First-principles data

ordered Mg0.5Zn0.5O (space group Cm), -0.75% biaxial strain parallel to (001)
functional: DFT (PBEsol)
strain energy: 0.834 meV atom⁻¹
direction-averaged in-plane stress σ_ip (positive for tension): -1.359 GPa

BN, sheet, both in-plane lattice constants changed by +3%
functional: DFT (r2SCAN)
strain energy: 51.51 meV atom⁻¹
mean in-plane stress (σ_xx + σ_yy)/2 (negative in compression): 9.612 N/m

Mg2SO (space group P4/mmm), +0.5% biaxial strain parallel to (001)
functional: BLYP
strain energy: 0.422 meV atom⁻¹
direction-averaged in-plane stress σ_ip (positive for tension): 0.918 GPa

Hf3N2 (space group R3m), ε_biax = +1.5% in the (0001) plane, all other strains zero
functional: MACE-MPA-0 (machine-learned potential)
strain energy: 9.588 meV atom⁻¹
direction-averaged in-plane stress σ_ip (positive for tension): 7.131 GPa

PbSnSSe (space group R3m), under +2.25% shear between [1-100] and [0001]
functional: DFT (PBE)
strain energy: 1.131 meV atom⁻¹
shear stress: 0.674 GPa

BaSrSnTiO6 (space group Pmmm), uniaxially strained by +0.5% along [001]
functional: SevenNet-0 (machine-learned potential)
strain energy: 0.240 meV atom⁻¹
tension-positive uniaxial stress: 1.150 GPa

alpha-quartz SiO2 (space group P3121), +2% uniaxial strain along [0001], other dimensions held
functional: non-SCC DFTB (tight binding)
strain energy: 1.064 meV atom⁻¹
tension-positive uniaxial stress: 1.373 GPa

TiMo3Se3Te5 (space group P3m1), -3% biaxial strain parallel to (0001)
functional: rev-vdW-DF2
remark: doubtful
strain energy: 20.53 meV atom⁻¹